Calculated properties

Hf2ZnHgO6 (R3) | MACE-MPA-0 (machine-learned potential) (remark: doubtful: the cell and its end members may not have kept one structure) | energy of mixing from HfZnO3 and HfHgO3 in the R32 structure 6.633 meV/atom